Computed values

[DFT-HSE06] Fe4Co6NiPd5 (P-1) (remark: doubtful: it includes the strain energy of another functional's geometry): excess enthalpy over a mechanical mixture of C2/m Fe₂Co₃Ni₃ and C2/m Fe₂Co₃Pd₃ = 16.70 meV/atom